crystal	space group	case	method	remark	result
HfZrO4	#7	Al–Sc complex (Al_Zr–Sc_Hf), polar orthorhombic phase, Hf and Zr in alternate (001) planes, charge -1, spin 1/2, about C1 symmetry, nucleus: Sc with 7 O at 2.04 to 2.41 Å, part of the defect, 2.41 Å from the atom with the most spin	HSE06	transition-metal guests' couplings missed their lab check; this charge is never the stable one	isotropic ⁴⁵Sc hyperfine coupling a -4.84 MHz; axial ⁴⁵Sc hyperfine coupling b (A∥ = a + 2b) 0.94 MHz
hydroxylated (101) face of α-cristobalite SiO2 with 4.9 OH nm⁻² present as single silanols	-	band of the C-C stretch of CH bonded to two C and Ru (mixed with the bend of CH bonded to two C and Ru; scissor of CH2 bonded to C and Ru; one mode per cell) at the reacting site after the step O-H* + Ru(EtCp)(dmpd) → O-Ru(dmpd)* + EtCpH (dmpd = 2,4-dimethylpentadienyl), 1.6 nm² cell	PBEsol	not checked against measurements; the product may have lower forms	infrared intensity (per cell, field normal to the surface) 0.8 km/mol
the aqueous reaction S(O)2(OH)(OOH) + GeH(OH)2(SiH3) → H2SO4 + GeH(OH)2(OSiH3)	-	undissociated molecules at 1 mol/L in pure water, no explicit solvent	ωB97M-V/C-PCM//B3LYP-D4	checked against only a few measurements	Gibbs energy of reaction at 25 °C -475.2 kJ/mol
V_O near the a-SiO2/β-Ga2O3(-201) interface	-	6.1 Å into the β-Ga2O3 from interface 1, total charge +2, reaction: H in the O vacancy + H on a nearby anion → the vacancy + H2	r2SCAN	one path at one site in one model; not checked against measurements	forward barrier 1.06 eV; reverse barrier 0.48 eV; reaction energy (final less initial state) 0.58 eV
MgSiO3 with an amorphous structure	-	reaction Si-O + HBr → Si-Br + H-O of one molecule with one Si-O bond, mean over 3 typical bonds	rev-vdW-DF2 on r2SCAN+rVV10 geometries	the same calculation in r2SCAN+rVV10 missed its lab check on reaction energies; a learned potential made the glass; the search is unsure in glasses with a metal; many such bonds gave no path; at some sites the attacked bond doesn't fully break; at some sites it includes a lasting rearrangement of the glass	reaction energy (from the free gas and the empty glass, negative if favourable) 1.57 eV
WC	#187	S interstitial (S_i), S takes a site of C and pushes that atom out, under 1 bar each of H2S and H2, if no compound forms	RPBE on rescaled r2SCAN geometries	not checked against measurements	log10 of the solubility in S atoms per host atom (100 °C) -86.4; log10 of the solubility in S atoms per host atom (400 °C) -49.0; log10 of the solubility in S atoms per host atom (800 °C) -31.6
wurtzite CdS	-	Bi atom occupying a S lattice site (Bi_S), with the pure elements as reservoirs	rev-vdW-DF2 with HSE06 band edges	not checked against measurements	formation energy with Fermi level in mid gap 3.23 eV; most stable charge with Fermi level in mid gap 0.00 e
glassy Ga2O3	-	O atom (bonded to 3 Ga at 1.84 to 1.95 Å), defect-free, quenched sample 6	LAK on r2SCAN geometries	such values missed their lab check; a learned potential made the glass	quadrupole coupling C_Q of ¹⁷O 4.58 MHz
near-surface F diffusion into the Si-terminated IrSi(011) slab	-	axes b < a < c, 1.3 F atoms/nm², from its most stable site on the surface to that up to 2.15 Å deep	BEEF-vdW on rescaled rev-vdW-DF2 geometries	not checked against measurements; the saddle leads to a state with a displaced host atom	overall barrier (without zero-point energy) 5.68 eV
the reaction Rh(acac)(CO)2* → Rh(CO)2* + acac* on Rh(111) precovered with 3.8 CO per nm²	-	1.57 nm² cell, acac: acetylacetonate	r2SCAN+rVV10//rev-vdW-DF2	the same calculation in rev-vdW-DF2 missed its lab check on clean surfaces' barriers; the slab's lower magnetic state isn't used	activation barrier from the adsorbed reactant 0.99 eV; energy of the transition state relative to the gas-phase reactant -3.21 eV; energy of the transition state less that on the clean surface, both relative to the gas -0.22 eV
hydroxylated m-ZrO2(001) surface at a bridging OH coverage of 7.5 nm⁻²	-	band of the antisymmetric Zr-O stretch of OH bonded to two Zr (2 modes per cell) at the reacting site after the step O-H* + HfCl4 → O-HfCl3* + HCl, 1.1 nm² cell	rev-vdW-DF2	the product may have lower forms	mean length of the stretching bonds 2.120 Å
Ti5Si3	#193	Zr diffusing by the vacancy mechanism, on Ti's site, paired with a vacancy of Ti	r2SCAN	not checked against measurements; a structure wasn't relaxed in its final electronic state	solute-vacancy binding energy (positive if they attract) 0.02 eV